First-principles data

AuHf3N in Pm-3m, No. 221, (110)-plane biaxial strain: +1%; PET-OMat-S (machine-learned potential); strain-induced change in total energy 2.804 meV/atom; mean in-plane stress (negative in compression) 2.614 GPa